First-principles data

Compound	Space group	Method	Calculated density [g/cm^3]	Mean nearest-neighbor separation [angstrom]	Lattice parameter a [angstrom]	c [angstrom]	Mean Sn-site bond distance (CN = 6) [angstrom]
AlSnMn	P4₂/mmc	DFT-PBEsol	6.300	2.587	4.372	5.532	2.647